Simulation summary

| crystal | space group | case | method | remark | result | experiment |
|---|---|---|---|---|---|---|
| ordered HfSTe0.75Se0.25 | - | two-dimensional (2D) nanosheet | PBE | doubtful: it includes the strain energy of another functional's geometry | mixing energy relative to isostructural HfSSe and HfSTe sheets 1.068 meV atom⁻¹ | - |
| ordered In0.2Ga0.8P0.6As0.4 (11-20) surface | #160 | 4.0 Å slab | PBEsol | - | surface energy γ 0.58 J/m^2 | - |
| β-Ge3N4 (0001) surface | - | 4.7 Å slab | HSE06+D3(BJ) | - | calculated band gap 1.31 eV | - |
| AlBAs2 | #115 | - | PBE | - | bulk modulus B0 89 GPa | - |
| Nb2ZrHf3C3N3 | #6 | - | PET-OMat-S (machine-learned potential) | - | modulus of rigidity (Hill average) 150.4 GPa; Young's modulus (Voigt–Reuss–Hill average) 375.2 GPa; maximum zone-centre vibrational frequency of the computational cell 635.6 cm⁻¹; ΔE_mix vs. Pm Hf4Nb2C3N3 and Pm Zr4Nb2C3N3 -0.382 meV atom⁻¹ | - |
| ordered Hf0.5Ti0.5O2 | #88 | - | PBE | - | calculated density 7.441 g/cm^3; mean NN distance 1.905 Å; a-axis length 4.972 Å; length of lattice vector c 10.48 Å; average nearest-neighbor distance around Hf (CN = 4) 2.138 Å; average nearest-neighbor distance around Ti (CN = 4) 1.859 Å | Hf0.5Ti0.5O2 (Pbcn): density 7.21 g/cm³ |
| Nb4FeSi | P4/mcc | Sn substituting for Si, 1 in 4 | PBE | - | substitutional energy 2.14 eV | - |
| hcp Pb (10-10) surface | - | 14.9 Å slab | r2SCAN | - | mean density of states in a window of roughly ±0.2 eV centred on EF 0.455 states/eV per atom | - |
| ordered In0.4Ga0.6P0.2As0.8 | #119 | - | PET-OMat-S (machine-learned potential) | without LO-TO splitting | highest Γ-point phonon frequency 312 cm⁻¹ | - |
| NiPdSi2 (010) surface | #26 | 17.5 Å slab | PET-MAD-S 1.6 (machine-learned potential) | - | surface energy γ 1.86 J/m^2 | - |
| ordered Mg0.5Cd0.5Cl2 | #12 | - | r2SCAN | - | calculated band gap 4.60 eV | - |
| L12 Au3Ag | #221 | - | r2SCAN | - | calculated band gap 0.00 eV | - |